Simulation summary

Compound & Symmetry & Case & expt. & Theory & Result \\
\hline
wurtzite cadmium(II) selenide & - & Mg_{Cd} defect, site fraction 1/18 & undoped CdSe (hexagonal, P63mc): band gap = 1.74 eV & GGA-PBE & calculated maximum gap around the Fermi energy 0.650 eV; calculated ε(lowest unoccupied) − ε(highest occupied) 0.650 eV \\
VPtNi & C2/c & (001) surface, 6.4 Å film & - & GGA-PBEsol & calculated energy band gap 0.00 eV \\